Mg2SeS (Fd-3m), temperature: 300
functional: Boltzmann equation in PET-MAD, on a structure that the potential relaxed and DFT didn't
MLIP-BTE ⟨κ_lat⟩ at 300 K: 5.58 W m-1 K-1
κph at 300 K along the most thermally conductive direction, from the BTE using a machine learning potential (MLP): 5.58 W m-1 K-1
lattice thermal conductivity along the least conductive direction at 300 K (BTE, machine-learned potential): 5.58 W m-1 K-1
κph anisotropy ratio (max/min, 300 K, MLFF + BTE): 1.00
directionally averaged lattice thermal conductivity κL of the isotopically pure crystal at 300 K from the phonon BTE with an ML potential: 5.66 W m-1 K-1
average phonon linewidth-to-frequency ratio at 300 K from the Boltzmann transport equation with a machine-learned interatomic potential: 2.37 %

YBiSb2O8 (P2/c), temperature: 300
functional: Boltzmann equation in PET-MAD, on a structure that the potential relaxed and DFT didn't
MLIP-BTE ⟨κ_lat⟩ at 300 K: 4.75 W m-1 K-1
κph at 300 K along the most thermally conductive direction, from the BTE using a machine learning potential (MLP): 6.50 W m-1 K-1
lattice thermal conductivity along the least conductive direction at 300 K (BTE, machine-learned potential): 3.37 W m-1 K-1
κph anisotropy ratio (max/min, 300 K, MLFF + BTE): 1.93
directionally averaged lattice thermal conductivity κL of the isotopically pure crystal at 300 K from the phonon BTE with an ML potential: 4.76 W m-1 K-1
average phonon linewidth-to-frequency ratio at 300 K from the Boltzmann transport equation with a machine-learned interatomic potential: 1.78 %